Computed values

formula	symmetry	functional	formation energy [eV/atom]
Sr3Ag2Bi4	C2/m	r²SCAN+rVV10	-0.65
UNiPN	P4/nmm	r2SCAN	-1.27
KCaBO3	P63/mmc	r2SCAN	-2.77
Ni<sub>3</sub>SiY<sub>2</sub>	R-3m, No. 166	r2SCAN	-0.55
Cl<sub>5</sub>CsRb<sub>2</sub>Zn	I4/mcm, No. 140	r²SCAN+rVV10	-2.09
Br<sub>6</sub>KRuTl<sub>2</sub>	R-3, No. 148	r²SCAN+rVV10	-0.90
Br<sub>6</sub>GaHfTl	P-31c, No. 163	r²SCAN+rVV10	-1.19
Au<sub>4</sub>Mg<sub>3</sub>Zn<sub>4</sub>	Immm, No. 71	r2SCAN	-0.34
C<sub>20</sub>H<sub>26</sub>CoF<sub>8</sub>N<sub>4</sub>O<sub>10</sub>	P-1, No. 2	r²SCAN+rVV10	-0.66
Mn<sub>7</sub>O<sub>12</sub>Pb	Im-3, No. 204	r²SCAN+U	-1.92
HfSnO4	I41/a	r2SCAN	-2.75
AlGa<sub>6</sub>Zn	Amm2, No. 38	r2SCAN	0.08
Ce<sub>3</sub>PuS<sub>6</sub>Y<sub>2</sub>	C2/m, No. 12	r2SCAN	-2.30
H	Pa-3, No. 205	r²SCAN+rVV10	-0.01
YIn8	I4/mmm	r2SCAN	-0.15
AuLa<sub>2</sub>PtZn<sub>4</sub>	Amm2, No. 38	r2SCAN	-0.67